Calculated properties

α-cristobalite SiO2(101) with 4.9 single silanols per nm², reaction O-GeMe3* + O3 → O-GeMe2(OOOMe)* (oxidant's insertion; following O-H* + GeMe4 → O-GeMe3* + CH4; the grafted Ge is bonded to one O of the surface), 1.63 nm² cell by transition-state theory on HSE06-D3(BJ)//r²SCAN+rVV10 (remark: not checked against measurements; one determinant describes ozone poorly) => log10 r (r in s⁻¹ per free site), from the gas phase at 1 Torr and 100 °C -12.0, log10 r (r in s⁻¹ per free site), from the gas phase at 1 Torr and 200 °C -9.1, log10 r (r in s⁻¹ per free site), from the gas phase at 1 Torr and 300 °C -7.2, log10 r (r in s⁻¹ per free site), from the gas phase at 1 Torr and 400 °C -5.8, base-10 logarithm of the rate constant (s⁻¹) at 100 °C, with the adsorbed state as the initial state -4.1, base-10 logarithm of the rate constant (s⁻¹) at 200 °C, with the adsorbed state as the initial state -0.9
H/Ge(100)-(2×1) with H-Ge-Ge-H dimers, etch step (*Ge)2(*GeH)Ge• + SF4(g) → (*Ge)2(*GeH)GeF + SF3(g) (the dangling bond taking F from SF4), 1.28 nm² cell by transition-state theory on HSE06-D3(BJ)//r²SCAN+rVV10 with a ωB97M-V cluster correction (remark: r2SCAN+rVV10 missed its lab check on barriers; semilocal DFT tends to lower or remove radicals' barriers) => log₁₀ of the barrier-crossing rate (s⁻¹ per free site) from the gas phase at 25 °C and 1 Torr -4.4, log₁₀ of the barrier-crossing rate (s⁻¹ per free site) from the gas phase at 250 °C and 1 Torr -1.7, log₁₀ of the barrier-crossing rate (s⁻¹ per free site) from the gas phase at 600 °C and 1 Torr 0.0, log10 of the forward rate constant (s⁻¹) at 25 °C, starting from the adsorbed reactant 4.2, log10 of the forward rate constant (s⁻¹) at 250 °C, starting from the adsorbed reactant 7.9
H/Si(100)-(2×1) with H-Si-Si-H dimers, etch step (*Si)2(*SiH)Si• + BCl3(g) → (*Si)2(*SiH)SiCl + BCl2(g) (the dangling bond taking Cl from BCl3), 1.18 nm² cell by transition-state theory on rev-vdW-DF2//r²SCAN+rVV10 (remark: r2SCAN+rVV10 missed its lab check on barriers; semilocal DFT tends to lower or remove radicals' barriers; the products lie above the transition state) => log₁₀ of the barrier-crossing rate (s⁻¹ per free site) from the gas phase at 25 °C and 1 Torr -8.9, log₁₀ of the barrier-crossing rate (s⁻¹ per free site) from the gas phase at 250 °C and 1 Torr -4.1, log₁₀ of the barrier-crossing rate (s⁻¹ per free site) from the gas phase at 600 °C and 1 Torr -1.3, log10 of the forward rate constant (s⁻¹) at 25 °C, starting from the adsorbed reactant -7.6, log10 of the forward rate constant (s⁻¹) at 250 °C, starting from the adsorbed reactant 1.4, log10 of the forward rate constant (s⁻¹) at 600 °C, starting from the adsorbed reactant 6.1
β-Si3N4(0001) with 6.0 F and 6.0 NH per nm², ligand transfer F* + GeCl4 → Cl* + GeFCl3, which hands Cl to a top Si atom (originally bonded to 3 N and 1 F), 1.50 nm² cell by transition-state theory on RPBE//r²SCAN+rVV10 (remark: r2SCAN+rVV10 missed its lab check on barriers) => log10 r (r in s⁻¹ per free site) from the gas phase at 1 Torr, 150 °C -37.3, log10 r (r in s⁻¹ per free site) from the gas phase at 1 Torr, 250 °C -30.0, log10 r (r in s⁻¹ per free site) from the gas phase at 1 Torr, 350 °C -25.0